First-principles data

W$_2$Ta$_2$Se$_7$Te (space group P3m1)
functional: GGA-PBE
mean density of states in a window of roughly ±0.4 eV centred on E$_F$: 0.388 states/eV per atom